{"compound": "a free-standing (001) film of 6 cation layers cut from monoclinic (P21/c) Hf0.5Zr0.5O2", "system": "Hf and Zr in alternate planes, with 2 H2O taken up on each face per 27 Å² cell", "method": "r2SCAN+rVV10", "remark": "the same calculation in HSE06 missed its lab check; sensitive to the arrangement of H; the k-mesh can miss a band edge", "bulk-referenced IP of the surface with the higher vacuum energy [eV]": 6.46, "ionization energy from the bulk VBM at the surface with the lower vacuum level [eV]": 6.21}
{"compound": "free-standing (010) slab of monoclinic (P21/c) ZrO₂ with 6 cation layers", "system": "after adsorption of 1 HF per 27 Å² on each of the two surfaces", "method": "r2SCAN+rVV10", "remark": "not checked against measurements; sensitive to the arrangement of H; the k-mesh can miss a band edge", "ionisation potential averaged over the two faces [eV]": 7.88, "E_vac − E_CBM averaged over both faces [eV]": 3.52, "calculated E_gap (counting any surface states) [eV]": 4.35}
{"compound": "t-HfO₂ (110) slab in vacuum (P42/nmc, 5 cation layers)", "system": "clean slab with symmetry constraints, indexed to a 3.6 × 3.6 × 5.2 Å bulk cell", "method": "HSE06 on r2SCAN+rVV10 geometries", "remark": "this method missed its lab check; keeps its phase only while its symmetry is held; the k-mesh can miss a band edge", "depth of the bulk valence band maximum below the average of the two surface vacuum levels [eV]": 9.02}